Computed values

| Compound | Space group | System | Theory | Remark | Phonon-limited resistivity at 300 K [μΩ cm] |
|---|---|---|---|---|---|
| Ti3Al5 | #65 | - | DFT (r2SCAN) | - | 23.0 |
| HfTa3Nb2C6 | #156 | - | DFT (r2SCAN) | - | 30.1 |
| Ti3MoIn2 | P4/mmm | - | DFT (r2SCAN) | - | 104.5 |
| Nb2H | C222 | - | DFT (r2SCAN) | - | 14.1 |
| Li3Zn | #225 | - | DFT-PBEsol | doubtful: two programs disagree under PBEsol | 19.5 |
| Zr2PdAu | #123 | - | DFT-PBEsol | - | 21.4 |
| Zr2Ni2GeSi | #99 | on the lattice of Nb2Ni2GeSi | DFT-PBEsol | - | 26.0 |
| Ru5Al | #189 | - | DFT (r2SCAN) | - | 66.5 |
| BaMgAu2Si2 | #164 | - | DFT-PBEsol | - | 39.9 |
| Y3LiCu2 | #123 | on the lattice of Y3PdCu2 | DFT (r2SCAN) | - | 26.3 |
| Rh2CuGa | #225 | on the lattice of Rh2CuSn | DFT (r2SCAN) | - | 10.5 |
| Ta3Al2 | #127 | - | DFT-PBEsol | - | 17.4 |
| Y2AsTe | #160 | on the lattice of Sc2AsTe | DFT-PBEsol | - | 26.7 |
| TiMoNbIr | #216 | - | DFT (r2SCAN) | - | 32.7 |
| HfMgB4 | #191 | 2 + 2 superlattice | DFT-PBEsol | - | 8.2 |
| RhCu5 | P4/mmm | on the lattice of AuCu5 | DFT-PBEsol | - | 9.8 |
| Mo4CoSi | #97 | - | DFT-PBEsol | - | 82.3 |
| GaZn5 | #164 | - | DFT-PBEsol | doubtful | 6.6 |
| SrMg2Ag4 | #139 | - | DFT-PBEsol | - | 10.2 |
| V6RuMo | #123 | - | DFT-PBEsol | - | 9.7 |
| ZrPdAl2 | Cmcm | - | DFT (r2SCAN) | - | 24.7 |
| NbVN2 | #25 | 1 + 1 superlattice | DFT-PBEsol | doubtful | 24.3 |
| VMo | #35 | on the lattice of NbMo | DFT (r2SCAN) | - | 21.7 |
| HfTi3CN2 | #44 | - | DFT-PBEsol | - | 44.8 |